## Co4SnSb12 in Im-3
HSE06 results
near-Fermi-level density of states (DOS, window half-width ≈ 0.4 eV): 0.242 states/eV per atom

## RhPd2In4 in I4/mmm, neutral Pd-on-In antisite, 28-atom cell
optB88-vdW results
near-Fermi-level density of states (DOS, window half-width ≈ 0.4 eV): 0.456 states/eV per atom

## tetragonal ZrCo2Si2 in I4/mmm, substitutional Na impurity at the Zr site, on 1 of 5 sublattice sites
r²SCAN results
near-Fermi-level density of states (DOS, window half-width ≈ 0.4 eV): 0.458 states/eV per atom

## IrNiCu2Al4 in Cmm2, neutral Cu-on-Al antisite (site 2 of 3), 32-atom cell
r2SCAN+rVV10 results
near-Fermi-level density of states (DOS, window half-width ≈ 0.4 eV): 0.223 states/eV per atom

## trigonal Si4GeSn3 in P3m1, neutral Ge vacancy, simulation box of 32 atoms
PBEsol results
near-Fermi-level density of states (DOS, window half-width ≈ 0.4 eV): 0.246 states/eV per atom

## hexagonal MoN in P6_3/mmc
r2SCAN+SOC results
near-Fermi-level density of states (DOS, window half-width ≈ 0.4 eV): 0.408 states/eV per atom

## tetragonal Ag2Pd9Mo in P4/mmm, substitutional In impurity at the Ag site, on 1 of 4 sublattice sites
r2SCAN+SOC results
near-Fermi-level density of states (DOS, window half-width ≈ 0.4 eV): 0.844 states/eV per atom

## hexagonal Ir6CrV in P-6m2, neutral antisite vanadium on the Ir sublattice (site 1 of 2), simulation box of 24 atoms
HSE06 results
near-Fermi-level density of states (DOS, window half-width ≈ 0.4 eV): 0.492 states/eV per atom

## tetragonal Ru3Ta2La in P4/mmm, neutral antisite Ru on the Ta sublattice, simulation box of 24 atoms
PBEsol results
near-Fermi-level density of states (DOS, window half-width ≈ 0.4 eV): 0.760 states/eV per atom

## cubic Co4FeNb in F-43m, neutral Nb vacancy, simulation box of 24 atoms
r²SCAN results
near-Fermi-level density of states (DOS, window half-width ≈ 0.4 eV): 1.000 states/eV per atom
spin polarization near the Fermi level: -54.46 %
total magnetization of the cell: 36.79 μ_B
maximum local spin moment: 3.103 μ_B

## D022 Al3V in I4/mmm
PBEsol results
near-Fermi-level density of states (DOS, window half-width ≈ 0.4 eV): 0.297 states/eV per atom

## cubic Al7Cu in Fm-3m, substitutional Ag impurity at the Cu site, x_Ag = 25%
r2SCAN+SOC results
remark: doubtful: the k-mesh, or the interpolation on it, may be too coarse
near-Fermi-level density of states (DOS, window half-width ≈ 0.4 eV): 0.328 states/eV per atom

## AlB2-type HfB2, substitutional Li impurity at the Hf site, on 1 of 8 sublattice sites
HSE06 results
near-Fermi-level density of states (DOS, window half-width ≈ 0.4 eV): 0.113 states/eV per atom

## tetragonal Ga2Ni9As in P4/mmm
PBEsol results
near-Fermi-level density of states (DOS, window half-width ≈ 0.4 eV): 0.893 states/eV per atom
spin polarization near the Fermi level: -11.04 %
maximum local spin moment: 0.160 μ_B

## rhombohedral Ga3Co4Ge in R3, substitutional Sb impurity at the Ge site, on 1 of 4 sublattice sites
r2SCAN+rVV10 results
near-Fermi-level density of states (DOS, window half-width ≈ 0.4 eV): 0.525 states/eV per atom
spin polarization near the Fermi level: -53.83 %
total magnetization of the cell: 12.9 μ_B
maximum local spin moment: 1.148 μ_B

## tetragonal Sn3Sb2As in I4/mmm, neutral Sn vacancy (next to 1 As and 5 Sb), simulation box of 30 atoms
r²SCAN results
near-Fermi-level density of states (DOS, window half-width ≈ 0.4 eV): 0.449 states/eV per atom

## Sr3Ti2RhO9 in P-3m1, V substituting for Ti, 1 in 6
v2-sregTM results
near-Fermi-level density of states (DOS, window half-width ≈ 0.4 eV): 0.246 states/eV per atom
spin polarization near the Fermi level: -34.59 %
total magnetization of the cell: 1.993 μ_B
maximum local spin moment: 0.386 μ_B

## orthorhombic Ni17Si in Amm2, close dopant pair
EV93 results
near-Fermi-level density of states (DOS, window half-width ≈ 0.4 eV): 1.454 states/eV per atom
spin polarization near the Fermi level: -63.59 %
total magnetization of the cell: 17.71 μ_B
maximum local spin moment: 0.664 μ_B

## HfTa2WSi2 in Fmm2
r²SCAN results
near-Fermi-level density of states (DOS, window half-width ≈ 0.4 eV): 0.563 states/eV per atom
shear modulus (VRH average): 119.0 GPa
isotropic Young's modulus in the Voigt–Reuss–Hill (VRH) scheme: 302.2 GPa
Poisson's ratio from the Hill-averaged bulk and shear moduli: 0.270
polycrystalline longitudinal sound velocity: 5.305 km s⁻¹
transverse elastic wave velocity in the polycrystal: 2.980 km s⁻¹

## MoMn2Ga in P4/mmm, W substituting for Mo, 25% W
BEEF-vdW results
near-Fermi-level density of states (DOS, window half-width ≈ 0.4 eV): 0.957 states/eV per atom
spin polarization near the Fermi level: -34.55 %
maximum local spin moment: 0.424 μ_B

## antiperovskite TlCa3N, substitutional Cd impurity at the Ca site, on 1 of 24 sublattice sites
r²SCAN results
remark: doubtful
near-Fermi-level density of states (DOS, window half-width ≈ 0.4 eV): 0.615 states/eV per atom

## tetragonal Co2LaSiP in I4mm, substitutional Se impurity at the P site, on 1 of 5 sublattice sites
PBEsol results
near-Fermi-level density of states (DOS, window half-width ≈ 0.4 eV): 0.698 states/eV per atom
spin polarization near the Fermi level: 10.24 %
total magnetization of the cell: 6.019 μ_B
maximum local spin moment: 0.667 μ_B

## trigonal MnBa3Sb2O6 in P-3
r²SCAN results
near-Fermi-level density of states (DOS, window half-width ≈ 0.4 eV): 0.195 states/eV per atom
spin polarization near the Fermi level: 18.08 %
maximum local spin moment: 4.255 μ_B

## trigonal Sn3In3Au3Pd in P3m1, neutral antisite Sn on the Au sublattice (next to 1 Au, 1 In and 6 Sn), simulation box of 30 atoms
r²SCAN results
remark: doubtful
near-Fermi-level density of states (DOS, window half-width ≈ 0.4 eV): 0.359 states/eV per atom

## trigonal Rh3Y2Mg in P-3m1
PBEsol results
near-Fermi-level density of states (DOS, window half-width ≈ 0.4 eV): 0.351 states/eV per atom
shear modulus (VRH average): 47.73 GPa
isotropic Young's modulus in the Voigt–Reuss–Hill (VRH) scheme: 126.6 GPa
elastic stiffness c11: 186.1 GPa
elastic stiffness c12: 91.33 GPa
elastic stiffness c13: 87.89 GPa

## tetragonal Nb4N5 in I4/m, substitutional P impurity at the N site (4-fold site), x_P = 20%
r2SCAN+SOC results
near-Fermi-level density of states (DOS, window half-width ≈ 0.4 eV): 0.434 states/eV per atom

## orthorhombic AuPt3 in Pmmm, neutral Pt vacancy (next to 2 Au and 10 Pt), simulation box of 32 atoms
r²SCAN results
near-Fermi-level density of states (DOS, window half-width ≈ 0.4 eV): 1.116 states/eV per atom

## monoclinic Pb2Sn2Au2Sr3 in Cm
SOGGA results
near-Fermi-level density of states (DOS, window half-width ≈ 0.4 eV): 0.408 states/eV per atom
E_mix (ref. Sr3Au2Sn4 and Sr3Au2Pb4, both C2/m): 2.108 meV atom⁻¹

## orthorhombic Pt6Ti3Hf in Amm2
r²SCAN results
near-Fermi-level density of states (DOS, window half-width ≈ 0.4 eV): 0.590 states/eV per atom
E_mix (ref. Hf2Pt3 and Ti2Pt3, both I4/mmm): 7.951 meV atom⁻¹

## A15 Nb3Te, substitutional B impurity at the Te site, on 1 of 8 sublattice sites
r2SCAN+SOC results
near-Fermi-level density of states (DOS, window half-width ≈ 0.4 eV): 0.463 states/eV per atom

## tetragonal PtBaN in P4_2/mmc
PBEsol results
near-Fermi-level density of states (DOS, window half-width ≈ 0.4 eV): 0.291 states/eV per atom

## monoclinic Hf6CN5 in P2/m, neutral N vacancy (site 1 of 3), simulation box of 24 atoms
LDA results
near-Fermi-level density of states (DOS, window half-width ≈ 0.4 eV): 0.303 states/eV per atom